Computed values

[PBEsol+D3(BJ)] ordered InTe0.5Se0.5 (space group #166), neutral Se_Te, 28 atoms/cell: N(E) within ~0.4 eV of EF = 0.486 states/eV per atom
[GGA-PBEsol] YFeC (space group #131), Mn_Fe, 1-in-8 replacement: N(E) within ~0.4 eV of EF = 0.772 states/eV per atom, spin polarization near EF = -30.54 %, total magnetization of the cell = 9.669 μB, maximum site-projected spin moment = 1.944 μB
[HISS] TiSnSe4 (space group #2), Hf_Sn, 1-in-4 replacement (remark: doubtful: the cells may differ in a second way, such as a distortion that only some of them made, so their differences needn't come from the stated change): N(E) within ~0.4 eV of EF = 0.082 states/eV per atom
[GGA-PBEsol] HfWSi2C4 (space group #156), In_Si (site 1 of 2), 1-in-8 replacement: N(E) within ~0.4 eV of EF = 0.356 states/eV per atom
[GGA-PBEsol] HfMo2N3 (space group #182), neutral v_Mo (site 2 of 2), 36 atoms/cell: N(E) within ~0.4 eV of EF = 0.376 states/eV per atom
[r²SCAN] Au2Ag3 (space group #12) (remark: doubtful: the k-mesh, or the interpolation on it, may be too coarse): N(E) within ~0.4 eV of EF = 0.251 states/eV per atom
[SCAN] ZrSe (space group P4/nmm): N(E) within ~0.4 eV of EF = 0.562 states/eV per atom
[optB88-vdW] Nb2Pt2Ag5Pd3 (space group #8): N(E) within ~0.4 eV of EF = 0.659 states/eV per atom
[SG4] BaSrIrAl (space group Cm): N(E) within ~0.4 eV of EF = 0.821 states/eV per atom
[r²SCAN] Ru7IrSi8 (space group Fmmm), neutral Si vacancy (next to 2 Ir and 6 Ru), 32-atom cell (remark: doubtful): N(E) within ~0.4 eV of EF = 0.167 states/eV per atom
[OFR2] Ba2CuH6 (space group #139): N(E) within ~0.4 eV of EF = 0.136 states/eV per atom
[HSE] Ca2HfIr3 (space group P63/mmc): N(E) within ~0.4 eV of EF = 0.490 states/eV per atom
[AM05] MgY2Sn9 (space group P4/mmm): N(E) within ~0.4 eV of EF = 0.481 states/eV per atom
[DFT-LDA] W2V2S5Se3 (space group #156), P_S (site 1 of 5), x_P = 20%: N(E) within ~0.4 eV of EF = 0.420 states/eV per atom, spin polarization near EF = -5.27 %, total magnetization of the cell = 0.574 μB, maximum site-projected spin moment = 0.646 μB
[HSE] TaCo2Al (space group #225), W_Ta, 1-in-8 replacement: N(E) within ~0.4 eV of EF = 0.153 states/eV per atom, spin polarization near EF = 64.45 %, total magnetization of the cell = 17 μB, maximum site-projected spin moment = 1.423 μB
[r²SCAN] L12 TiIr3, Cu_Ir, 1-in-24 replacement: N(E) within ~0.4 eV of EF = 0.673 states/eV per atom
[r²SCAN] Ag2Te2Se (space group #2), S_Te, 1-in-14 replacement: N(E) within ~0.4 eV of EF = 0.502 states/eV per atom
[HISS] MgRh2Ni (space group #119): N(E) within ~0.4 eV of EF = 0.465 states/eV per atom
[r²SCAN] MoPd6Al (space group #123), neutral v_Al, 32 atoms/cell: N(E) within ~0.4 eV of EF = 0.560 states/eV per atom, spin polarization near EF = 22.44 %, total magnetization of the cell = 2.451 μB, maximum site-projected spin moment = 0.583 μB
[GGA-PBEsol] Ba2IrCuO6 (space group #225), Ag_Cu, 1-in-4 replacement (remark: doubtful): N(E) within ~0.4 eV of EF = 0.621 states/eV per atom, spin polarization near EF = 1.62 %, total magnetization of the cell = 7.085 μB, maximum site-projected spin moment = 1.079 μB
[HISS] Hf2Ti5N7 (space group R-3m), O substituting for N (site 1 of 4), 14.3% O: N(E) within ~0.4 eV of EF = 0.294 states/eV per atom
[DFT-LDA] Sc4Ir2Pt (space group #166): N(E) within ~0.4 eV of EF = 0.511 states/eV per atom
[HSE] Ti5O (space group C2/c): N(E) within ~0.4 eV of EF = 0.483 states/eV per atom
[mBEEF] 6R-tantalum(IV) selenide: N(E) within ~0.4 eV of EF = 0.561 states/eV per atom
[GGA-PBEsol] ScMn2Al4 (space group I4/mmm): N(E) within ~0.4 eV of EF = 0.683 states/eV per atom, spin polarization near EF = 2.20 %, maximum site-projected spin moment = 1.987 μB, MCA energy (positive for easy-axis anisotropy) = -0.049 meV/atom, uniaxial magnetocrystalline anisotropy constant Ku (positive for easy axis) = -0.533 MJ/m³, orbital moment m_orb of the most strongly magnetic element = 0.024 μB
[r²SCAN] Zr4CN3 (space group #2): N(E) within ~0.4 eV of EF = 0.283 states/eV per atom
[SOGGA] Hf2ZrIr9 (space group #123): N(E) within ~0.4 eV of EF = 0.716 states/eV per atom
[GGA-PBEsol] Ta2CrFe (space group Fm-3m), Cu substituting for Fe, 1 in 8: N(E) within ~0.4 eV of EF = 0.638 states/eV per atom
[DFT-LDA] Ca2Ag4ZnGa3 (space group #115), neutral v_Ag (site 3 of 3), 30 atoms/cell: N(E) within ~0.4 eV of EF = 0.472 states/eV per atom
[GGA-PBEsol] In4NP2As (space group #25), Sb_N, 1-in-4 replacement: N(E) within ~0.4 eV of EF = 0.075 states/eV per atom
[mBEEF] Y8SnSb3Te4 (space group #166), neutral v_Sb, 32 atoms/cell: N(E) within ~0.4 eV of EF = 0.399 states/eV per atom
[HSE] Hf2NiP (space group P-1), Se substituting for P, 1 in 8: N(E) within ~0.4 eV of EF = 0.425 states/eV per atom